First-principles data

ordered Sr0.5Ca0.5Sn (space group Pmc2_1) by r2SCAN -> mean Bader basin volume (Sr) 21.9 Å³, mean Bader basin volume (Ca) 17.2 Å³, mean Bader basin volume (Sn) 45.8 Å³